Formula, Symmetry, System, Theory, Remark, Result
hafnon (hafnium silicate), -, "V_O–Si_Hf, charge -1, spin 1/2, about C1 symmetry, nucleus: O with 1 Si at 1.60 Å and 1 Hf at 2.06 Å, 2.42 Å from the atom with the most spin", DFT-HSE06, -, net p spin on the atom (in its PAW sphere) 0.022 electrons
α-cristobalite SiO₂(101) surface with 4.9 single silanol groups/nm², -, "reaction O-H* + Si2Cl6 + H2O → O-Si(SiCl3)Cl2* + HCl + H2O (first ligand exchange; SiCl3 = trichlorosilyl), simulation box cross-sectional area: 1.63 nm2", HSE06-D3(BJ)//r²SCAN+rVV10, r2SCAN+rVV10 missed its lab check on barriers, "activation barrier (from the adsorbed state) 0.57 eV; transition-state energy (relative to the separated reactants) -0.89 eV; reverse barrier (from the adsorbed products) 0.72 eV; overall barrier (largest rise from any state to a later one, desorption included) 0.95 eV"
decomposition of the AlH adsorbate to Al and H adatoms on nickel (111), -, -, optB88-vdW//rev-vdW-DF2, this method puts whole depositions too far uphill, reaction energy (each species adsorbed separately) -0.07 eV
In₂O₃ in the amorphous state, -, "In atom (bonded to 5 O; to 6 O without the defect; 2.45 Å from the defect) at an O vacancy holding two H (charge 0; as two H on metals; the missing O was bonded to 4 In; nearest metals In at 2.0 Å, In at 2.2 Å, In at 2.3 Å, In at 2.4 Å and In at 3.3 Å)", DFT-r2SCAN, not checked against measurements; a learned potential made the glass; with the core hole its sign may differ, initial-state In 1s binding-energy shift (relative to its element's mean in the defect-free film) -0.36 eV; initial-state In 1s binding-energy shift (relative to the same atom without the defect) 0.35 eV
free-standing (100) slab of tetragonal (P42/nmc) HfO₂ with 8 cation layers, -, "Miller indices referred to a 3.6 × 3.6 × 5.2 Å cell, NH substituted for O, 1 per 37 Å² surface cell on each side", HSE06 on r²SCAN+rVV10 geometries, not checked against measurements; it may have no barrier to the lower form; sensitive to the arrangement of H; only metastable; the k-mesh can miss a band edge, "electron affinity (from the bulk band edge, mean of both faces) 0.92 eV"
"aqueous conversion of [Fe(C10H12N2O8)]²⁻ (octahedral, quintet, ligand bound by 2 amine N and 4 carboxyl O) to [Fe(C10H12N2O8)(H2O)]²⁻ (octahedral, quintet, ligand bound by 2 amine N and 3 carboxyl O)", -, "balanced by liquid water; ligand, in any protonation state: ethylenediaminetetraacetate", ωB97M-V/SMD//B3LYP-D4 with 12 explicit outer waters and a learned potential's vibrations, not checked against measurements; unsure by about 10 kJ/mol, standard Gibbs energy change at 25 °C 14.0 kJ/mol
gaseous GeMe2(iPr), -, name: isopropyldimethylgermanium, G0W0@ωB97X-D3(BJ)//ωB97X-D3(BJ), not checked against measurements, "binding energy of occupied level 7 (counted from the highest, with levels of like energy grouped) 12.2 eV; binding energy of occupied level 8 (counted from the highest, with levels of like energy grouped) 13.6 eV; binding energy of occupied level 9 (counted from the highest, with levels of like energy grouped) 13.9 eV; binding energy of occupied level 10 (counted from the highest, with levels of like energy grouped) 14.2 eV; binding energy of occupied level 11 (counted from the highest, with levels of like energy grouped) 14.6 eV; binding energy of occupied level 12 (counted from the highest, with levels of like energy grouped) 15.3 eV"
H_i near the a-SiO₂/1L-MoS₂ interface, -, "0.4 Å inside 1L MoS₂ from interface #1, 1 O neighbours at charge +1, 1 S neighbours at charge -1", HISS, one site in one model; a metastable level in HSE06; includes a wider rearrangement of the stack; its depth differs with its charge; the same calculation in HSE06 missed its lab check, transition level above valence band of monolayer MoS2 (+1/0) 1.74 eV
"initially bare hexagonal La2O3(0001), after adsorbing 3.3 HCl per nm²", -, 1.20 nm² cell, rev-vdW-DF2//r²SCAN+rVV10, "a rebuilt layer, which a real surface needn't reach", shift of the vacuum level from the unmodified surface (against the potential deep in the slab) 0.68 eV
Al₈SbAs₇, F4̄3m, "vanadium dopant on an aluminum site, ordered alloy, 16e site, 3As+1Sb neighbours, mean bond 2.49 Å, V at -0.4 eV and Al at -0.32 eV relative to their elemental phases, under the growth that favours the defect most", r²SCAN with HSE06 band edges, the defect may not keep this charge in a larger cell; not checked against measurements, formation energy with Fermi level at valence band top (charge +2) 1.35 eV
layered hexagonal (held flat) AlN with Li on 4.17% of the cation sites and Ta on 4.17% of the cation sites, -, "stress-free, one quasi-random Al44Li2Ta2N48 cell", DFT-r2SCAN, not checked against measurements, energy relative to the wurtzite phase 163.7 meV per formula unit
"one Na atom on free-standing single-layer trigonal-prismatic (1H) MoS₂ with one top-face S vacancy, at 6% biaxial tensile strain", -, -, r²SCAN+rVV10, not checked against measurements, barrier to pass through the sheet from where it lands (from above) 3.40 eV; barrier to pass through the sheet from where it lands (from below) 3.45 eV
ruthenium aluminide (RuAl), Pm3̄m, "vacancy-assisted gallium migration, Al-site substitutional–vacancy pair, vacancy also on the Al site", RPBE on r²SCAN geometries, the same calculation in r2SCAN missed its lab check; a structure wasn't relaxed in its final electronic state; an upper bound; the vacancy wasn't relaxed in its final electronic state, activation energy of diffusion at a fixed vacancy concentration 2.81 eV
clean C54 TiSi₂(001) surface, -, "surface Ti atom (bonded to 8 Si, and to Cl of the adsorbate; 0.1 Å above the adsorbate-free surface's top heavy atom; one of 2 alike) beside reacted SnCl4 (split into Cl2Sn (on Si and Ti) and 2 × Cl (on Ti)), coverage = 0.64/nm2", r²SCAN on r²SCAN+rVV10 geometries, "the thin slab distorts; the surface is metastable, as it has a lower form; other products may be lower", "Bader charge of Ti (ground state) 1.39 e; Bader charge of Ti (with the core hole, counting its charge) 0.99 e"
"Be/Hf co-doped zinc-blende AlN (12.5% Be and 12.5% Hf, as fractions of cation sites)", -, "no applied stress, one SQS realization with cell contents Al₃₆Be₆Hf₆N₄₈", r²SCAN+rVV10, -, effective coordination number of Al 4.0; mean bond length of Al 1.894 Å; effective coordination number of Hf 4.0; mean bond length of Hf 2.027 Å; effective coordination number of Be 3.8; mean bond length of Be 1.831 Å
the aqueous cleavage of the Si-N bond of Si(NH2)F2-NHSiH3 (a cluster model of silicon nitride) by water (helped by NH3), -, "3 further explicit waters, etchant at 1 mol/L, an alternative to the lowest path found, associative path", ωB97M-V/C-PCM//B3LYP-D4, this method missed its lab check; ωB97M-V's Si-N barriers are far below those from measured etch rates, Gibbs energy barrier at 25 °C (largest rise from the reactants or any minimum reached first) 56.7 kJ/mol
bare Pnma-NiSi(010) (shortest cell edge along b), -, "surface Ni atom (bonded to H and 5 Si, and to Si of the adsorbate; 0.2 Å above the adsorbate-free surface's top heavy atom) beside intact adsorbed SiH3(NMe2), coverage = 0.89/nm2", PBEsol ΔSCF on r²SCAN+rVV10 geometries, "its lab check passed, but had no case like this; the thin slab distorts; the surface is metastable, as it has a lower form; its calibration, in a metal, may not carry over", "core-level Ni 2p3/2 binding energy (from the Fermi level, calibrated to one measured line) 853.27 eV"
gas-phase reaction Cu(Me-amd) → Cu + Me-amd, -, "Me-amd: N,N'-dimethylacetamidinato", CCSD(T)//PBE0-D3(BJ), not checked against measurements; the program warned about an electronic state, bond dissociation enthalpy at 298 K 280.8 kJ/mol
reaction Rh(EtCp)(chd)* + O* → Rh(chd)* + cyclo[C(CH2CH3)CH(O)CHCHCH]* on Rh(100), -, "chd: 1,3-cyclohexadiene", rev-vdW-DF2, this method puts whole depositions too far uphill, reaction energy (each species adsorbed separately) -2.10 eV
the reaction RhCl(CO)2* → Rh(CO)2* + Cl* on Si-terminated MnP-type RhSi(011) (axes b < a < c) precovered with 7.6 I per nm², -, 1.58 nm² cell, harmonic transition-state theory on RPBE//rev-vdW-DF2, "the saddle is mainly another motion than the bond's breaking; may be too fast, as any rise to the separated fragments isn't counted", log10 of the forward rate constant in s⁻¹ (200 °C) -4.0; log10 of the forward rate constant in s⁻¹ (300 °C) -1.3; log10 of the forward rate constant in s⁻¹ (400 °C) 0.6
gaseous 1-C6H12, -, name: 1-hexene, G0W0@ωB97X-D3(BJ)//ωB97X-D3(BJ), -, "binding energy of occupied level 1 (counted from the highest, with levels of like energy grouped) 9.8 eV; binding energy of occupied level 2 (counted from the highest, with levels of like energy grouped) 11.8 eV; binding energy of occupied level 3 (counted from the highest, with levels of like energy grouped) 12.1 eV; binding energy of occupied level 4 (counted from the highest, with levels of like energy grouped) 12.4 eV; binding energy of occupied level 5 (counted from the highest, with levels of like energy grouped) 13.0 eV; binding energy of occupied level 6 (counted from the highest, with levels of like energy grouped) 13.5 eV"
cobalt disilicide (CoSi₂), Fm3̄m, "randomly distributed substitutional Sb on Si sites, Si-site fraction 4%, overall site fraction 2.9/100", DFT-PBEsol, -, shortest distance from Sb to the nearest Sb 2.86 Å; shortest distance from Sb to the nearest Co 2.38 Å; shortest distance from Sb to the nearest Si 2.70 Å; shortest distance from Co to the nearest Co 3.59 Å; shortest distance from Co to the nearest Si 2.23 Å; shortest distance from Si to the nearest Si 2.52 Å
AlH₃(N(CH₃)₃) on Pt(111), -, -, optB88-vdW//rev-vdW-DF2, the same calculation in rev-vdW-DF2 missed its lab check, "adsorption energy (negative if bound) -0.58 eV; formation energy (against Al(s), CH4(g), NH3(g) and H2(g)) 1.80 eV"
Ti diffusion along the (21-31) twin boundary in hcp Ru, -, -, RPBE, the same calculation in r2SCAN missed its lab check, "migration barrier of the pair of substitutional Ti and a vacancy on Ru sites (along [-12-1-3]) 1.97 eV; migration barrier of the pair of substitutional Ti and a vacancy on Ru sites (in the plane, perpendicular to [-12-1-3]) 1.98 eV"
oxygen vacancy near the a-La₂O₃/a-SiO₂ interface, -, "0.3 Å into the amorphous SiO2 from interface 1, total charge +2, reaction: H in the O vacancy + H on a nearby anion → the vacancy + H2", DFT-r2SCAN, "one path at one site in one model; the end was held apart, and is no minimum; a doubtful saddle; no saddle lies above both ends; not checked against measurements", reverse barrier 0.00 eV
bare wurtzite ZnO(10-10), -, "ordered monolayer of the carboxylic acid C13H26O2 (R-COOH → RCOO* + H*, R = dodecyl, H* on a surface anion), 4.47 molecules per nm², 3 per cell", rev-vdW-DF2, this kind of calculation missed its lab check; such tilts were far too large, mean tilt of the tails from the surface normal 37.7 degrees
gas-phase RuHCl₃ + AlH₃ ligand-exchange product complex before dissociation into RuH₂Cl₂ and AlH₂Cl, -, spin-zero state, ωB97X-D3(BJ), -, Ru-Al distance (additional bond between the two reactants) 2.63 Å; Ru-Al Mayer bond order (additional bond between the two reactants) 0.41; Ru-H distance (additional bond between the two reactants) 1.59 Å; Ru-H Mayer bond order (additional bond between the two reactants) 0.70; Cl-Al distance (additional bond between the two reactants) 2.18 Å; Cl-Al Mayer bond order (additional bond between the two reactants) 0.79
non-crystalline In-Zn oxide of metal composition In:Zn = 1:5, -, "O atom (neighbours Zn at 1.96 Å (which has 4 O), In at 2.13 Å (5 O), In at 2.20 Å (6 O), Zn at 2.23 Å (5 O)), non-defective cell, melt-quench realization 5, spectrum broadened by 1 eV, photon energies calibrated using the experimental ZnO peak", LAK with a full core hole on r²SCAN geometries, such values missed their lab check; a learned potential made the glass, onset of the O K-edge absorption (where the cross-section reaches 0.25 Mb) 531.24 eV; centroid of the O K-edge absorption (over 528 to 548 eV) 538.27 eV; peak energy of the O K-edge absorption (1st of 3 peaks) 532.4 eV; peak energy of the O K-edge absorption (2nd of 3 peaks) 540.5 eV; peak energy of the O K-edge absorption (3rd of 3 peaks) 547.4 eV
Ni₂Al₃, P3̄m1, "freestanding (112̄0) thin film (t = 0.2 nm), 1 monolayer, 300 K, transport along [11̄00]", DFT-r2SCAN, not checked against measurements, ballistic conductance per width (Fermi level shifted by -0.2 eV) 2.23 G₀/nm; ballistic conductance per width (Fermi level shifted by -0.1 eV) 2.77 G₀/nm; ballistic conductance per width (Fermi level shifted by +0.1 eV) 3.04 G₀/nm; ballistic conductance per width (Fermi level shifted by +0.2 eV) 2.95 G₀/nm
cubic Y2O3, Ia-3, "Ti on Y's site, charge +2, spin 1/2, on the Y site with 6 O at a mean 2.28 Å, about C1 symmetry, nucleus: O with 1 Ti at 1.94 Å and 3 Y at 2.41 to 2.51 Å, 2.98 Å from the atom with the most spin", DFT-HSE06, -, isotropic ¹⁷O hyperfine coupling a -4.42 MHz; axial ¹⁷O hyperfine coupling b (A∥ = a + 2b) -5.26 MHz; quadrupole coupling eQVzz/h of ¹⁷O 2.08 MHz; field-gradient asymmetry η 0.71; net spin on the atom (in its Voronoi cell) 0.029 electrons; net s spin on the atom (in its PAW sphere) 0.001 electrons
(111) face of silicon with every top atom singly terminated by hydrogen and a subsequent HF loading of 5.2 nm⁻², -, "recoil ejection of F from the surface, primary knock-on atom F in the topmost position, 1 F–Si bond to the slab, directed along the normal toward vacuum, 1.15 nm² cell, 0 K", DFT-r2SCAN, Bader's method divides the host's own bonds unreliably, mean Bader charge of the Si bonded to it (before the kick) 2.08 e
"TiN(111), with a full layer of NH in the places of the next N", -, "Si atom (in Cl3Si; bonded to 3 Cl, and to N of the surface) of the adsorbed product of the step N-H* + SiCl4 → N-SiCl3* + HCl, coverage 1.08 per nm²", PBEsol ΔSCF on r²SCAN+rVV10 geometries, not checked against measurements; an idealized termination; the product may have lower forms, "core-level Si 2p3/2 binding-energy shift (relative to Si bonded to 4 Cl in gaseous SiCl4, after adding the adsorbate-free surface's work function) -4.76 eV"